First-principles data

Task: estimate the r²SCAN result for YCo3ZnB (P6/mmm).
Answer: distance between the nearest cobalt and boron atoms 2.03 angstrom, distance between the nearest cobalt and zinc atoms 2.49 angstrom, distance between the nearest yttrium and cobalt atoms 2.90 angstrom and distance between the nearest yttrium and zinc atoms 2.93 angstrom